Computed values

- YScIn2N4(010) slab (space group C2/m, monoclinic), 6.7 Å thick film: PBEsol mean distance to the nearest neighbour 2.152 Å, distance between the film's outermost nuclei 5.274 Å, shortest distance between two atoms 2.079 Å
- NbSiC2 (space group P63mc), (10-10) surface, 11.0 Å film: LDA mean distance to the nearest neighbour 1.897 Å, distance between the film's outermost nuclei 10.47 Å, shortest distance between two atoms 1.771 Å
- PdCu3As2(001) slab (space group P-4m2, tetragonal), 17.7 Å thick film: LDA mean distance to the nearest neighbour 2.486 Å, distance between the film's outermost nuclei 15.52 Å, shortest distance between two atoms 2.369 Å
- KZn2Ga2(100) slab (space group P4/nmm, tetragonal), 6.7 Å thick film: PBE mean distance to the nearest neighbour 2.750 Å, distance between the film's outermost nuclei 5.039 Å, shortest distance between two atoms 2.433 Å
- HgLiTe(100) slab (space group Pnma, orthorhombic), 7.8 Å thick film: PBEsol (remark: doubtful: the cells may differ in a second way, such as a distortion that only some of them made, so their differences needn't come from the stated change) mean distance to the nearest neighbour 2.882 Å, distance between the film's outermost nuclei 6.482 Å, shortest distance between two atoms 2.814 Å
- C16 Zr2Ni (space group I4/mcm), (101) surface, 8.2 Å film: PBE mean distance to the nearest neighbour 2.618 Å, distance between the film's outermost nuclei 6.640 Å, shortest distance between two atoms 2.546 Å
- La3ScGe3 (space group P-6m2), (11-20) surface, 9.4 Å film: PBE mean distance to the nearest neighbour 2.864 Å, distance between the film's outermost nuclei 7.241 Å, shortest distance between two atoms 2.604 Å
- ordered Ga0.5Al0.5Sb(010) slab (space group Cm, monoclinic), 11.2 Å thick film: PBE mean distance to the nearest neighbour 2.768 Å, distance between the film's outermost nuclei 9.285 Å, shortest distance between two atoms 2.682 Å
- LiFeI4 (space group C2/m, monoclinic), sheet, 2 monolayers: rev-vdW-DF2 mean distance to the nearest neighbour 2.770 Å, height between the outermost atoms 9.916 Å, mean spacing of the layers 6.652 Å
- rutile (titanium(IV) oxide), (001) face, 8.9 Å thick film: PBE mean distance to the nearest neighbour 1.808 Å, distance between the film's outermost nuclei 7.687 Å, shortest distance between two atoms 1.780 Å
- InAlPAs (space group R3m), (11-20) surface, 10.1 Å film: LDA mean distance to the nearest neighbour 2.415 Å, distance between the film's outermost nuclei 8.954 Å, shortest distance between two atoms 2.330 Å
- molybdenum sulfoselenide (space group Pm, monoclinic), sheet, 2 monolayers: PBE+D3(BJ) mean distance to the nearest neighbour 2.441 Å, height between the outermost atoms 9.603 Å, mean spacing of the layers 6.216 Å
- strontium dichloride(100) slab (space group Pnnm, orthorhombic), 9.9 Å thick film: r2SCAN mean distance to the nearest neighbour 2.847 Å, distance between the film's outermost nuclei 8.780 Å, shortest distance between two atoms 2.813 Å
- ordered Ba0.5Ca0.5F2(11-20) slab (space group R-3m, rhombohedral), 8.3 Å thick film: PBEsol mean distance to the nearest neighbour 2.347 Å, distance between the film's outermost nuclei 6.352 Å, shortest distance between two atoms 2.249 Å
- monoclinic arsenic(III) telluride(100) slab, 7.0 Å thick film: PBE mean distance to the nearest neighbour 2.737 Å, distance between the film's outermost nuclei 6.104 Å, shortest distance between two atoms 2.656 Å
- LiPdAgIn(110) slab (space group F-43m, cubic), 6.8 Å thick film: PBEsol mean distance to the nearest neighbour 2.703 Å, distance between the film's outermost nuclei 4.988 Å, shortest distance between two atoms 2.674 Å
- MnCu(11-20) slab (space group R-3m, rhombohedral), 6.4 Å thick film: PBE (remark: not the ground state) mean distance to the nearest neighbour 2.555 Å, distance between the film's outermost nuclei 5.567 Å, shortest distance between two atoms 2.509 Å
- SnSeS (space group P1, triclinic), sheet, 1L: PBE+D3(BJ) mean distance to the nearest neighbour 2.628 Å, height between the outermost atoms 3.249 Å, lattice constant a 6.482 Å, lattice constant b 11.23 Å
- MoGaSi(0001) slab (space group P3212, trigonal), 6.6 Å thick film: PBE mean distance to the nearest neighbour 2.585 Å, distance between the film's outermost nuclei 4.727 Å, shortest distance between two atoms 2.492 Å
- SnGe3S2Se6, sheet: PBEsol mean distance to the nearest neighbour 2.508 Å, height between the outermost atoms 3.097 Å, lattice constant a 7.178 Å, lattice constant b 12.44 Å, mean distance from Sn to its 6 nearest neighbours 2.628 Å, mean distance from Ge to its 6 nearest neighbours 2.534 Å
- Ag (space group Fm-3m), (111) surface, 12.0 Å film: PBE mean distance to the nearest neighbour 2.924 Å, distance between the film's outermost nuclei 9.540 Å, shortest distance between two atoms 2.919 Å
- PtTe(11-20) slab (space group R-3m, rhombohedral), 7.9 Å thick film: PBE mean distance to the nearest neighbour 2.606 Å, distance between the film's outermost nuclei 6.254 Å, shortest distance between two atoms 2.593 Å
- indium(II) sulfide (space group P63/mmc, hexagonal), sheet, 3 monolayers: PBE+D3(BJ) mean distance to the nearest neighbour 2.533 Å, height between the outermost atoms 21.35 Å, mean spacing of the layers 8.084 Å
- zirconium(001) slab (space group Fm-3m, cubic), 6.7 Å thick film: r2SCAN mean distance to the nearest neighbour 3.092 Å, distance between the film's outermost nuclei 4.205 Å, shortest distance between two atoms 3.092 Å